Simulation summary

formula & symmetry & functional & result & experiment \\
\hline
In2CuS3Cl & R-3m, rhombohedral & r2SCAN meta-GGA & computed least direct gap 0.73 eV & - \\
RbK2GeSe3 & C2/m & r2SCAN+rVV10 & mean Bader charge (Rb) 0.78 e; mean Bader charge (K) 0.81 e; mean Bader charge (Ge) 0.78 e; mean Bader charge (Se) -1.06 e & - \\
NbGe & P2_13, cubic & r2SCAN meta-GGA & mean Bader charge (Nb) 0.86 e; mean Bader charge (Ge) -0.86 e & - \\
EuO & Fm-3m & r2SCAN meta-GGA & magnetic moment 3.49 μB/atom & saturation moment per atom 3.5 μB (rock salt, low-temperature limit) \\
C14H10F2N2 & P2_1/c, monoclinic & r2SCAN+rVV10 & formation energy -0.10 eV/atom & - \\
Y2O2CN2 & P6_3/mmc, hexagonal & r2SCAN shifted to the HSE06 gap & refractive index at long wavelengths 1.94; electronic permittivity 3.77; refractive index at 589 nm 1.98; birefringence at long wavelengths 0.323; birefringence at 589 nm 0.353; Abbe number 37 & - \\
ZrS2 & P6_3mc, hexagonal & r2SCAN+rVV10 & bulk over shear modulus 1.66; longitudinal sound speed 4.23 km/s; transverse sound speed 2.44 km/s; mean sound speed 2.71 km/s; Debye temperature 283 K; minimum lattice thermal conductivity 0.62 W/(m K) & - \\
C4H6Ag2F6O7S2 & P-1 & HSE06 hybrid DFT & computed band gap 4.76 eV & - \\